Computed values

Calculations on beta-InSe [P63/mmc] with DFT-r2SCAN yield a density of 5.21 g/cc, an E_compound − E_competing phases of -61 meV atom⁻¹ and an E_coh of 3.14 eV/atom. Experimentally, it has a density of 5.55 g/cm³ (hexagonal).
With DFT-r2SCAN, we obtain for Sc6Ir5Zn [Immm] a density of 10.68 g/cc, an E_compound − E_competing phases of 7 meV atom⁻¹, an E_coh of 6.12 eV/atom and an electronic DOS g(E_F) of 0.37 per eV per atom.
Calculations on NiAs-type TiAs with DFT-r2SCAN yield a density of 5.78 g/cc, an E_compound − E_competing phases of 7 meV atom⁻¹, an E_coh of 4.83 eV/atom and an electronic DOS g(E_F) of 0.80 per eV per atom.
With DFT-r2SCAN, we obtain for NbFeO4 [C2/m] a density of 4.62 g/cc, an E_compound − E_competing phases of -4 meV atom⁻¹ and an E_coh of 6.14 eV/atom.
With DFT-r2SCAN, we obtain for CoZr2Ge2 [C2/m] a density of 7.60 g/cc, an E_compound − E_competing phases of 3 meV atom⁻¹, an E_coh of 5.52 eV/atom and an electronic DOS g(E_F) of 0.36 per eV per atom.
Calculations on ScAlF6 [Fm-3m] with DFT-r2SCAN yield a density of 2.78 g/cc, an E_compound − E_competing phases of -2 meV atom⁻¹ and an E_coh of 5.68 eV/atom.
Calculations on ZnNi16Y2 [R3m] with DFT-r2SCAN yield a density of 8.36 g/cc, an E_compound − E_competing phases of 17 meV atom⁻¹, an E_coh of 4.62 eV/atom and an electronic DOS g(E_F) of 1.08 per eV per atom.
With DFT-r2SCAN, we obtain for Co3GdB2 [P6/mmm] a density of 9.06 g/cc, an E_compound − E_competing phases of 35 meV atom⁻¹, an E_coh of 5.44 eV/atom and an electronic DOS g(E_F) of 0.34 per eV per atom.
With DFT-r2SCAN, we obtain for HfDy2O5 [C2/c] a density of 8.97 g/cc and an E_compound − E_competing phases of 78 meV atom⁻¹.
With r2SCAN+rVV10, we obtain for Ga3NiYGe [I4mm] a density of 6.94 g/cc, an E_compound − E_competing phases of 23 meV atom⁻¹, an E_coh of 4.28 eV/atom and an electronic DOS g(E_F) of 0.35 per eV per atom.
Calculations on Ta16Al7ScO48 [Fmmm] with DFT-r2SCAN yield a density of 8.28 g/cc, an E_compound − E_competing phases of 45 meV atom⁻¹ and an E_coh of 7.15 eV/atom.
With DFT-r2SCAN, we obtain for Al3CuAs2Se2 [P-4m2] a density of 4.23 g/cc, an E_compound − E_competing phases of 10 meV atom⁻¹ and an E_coh of 3.87 eV/atom.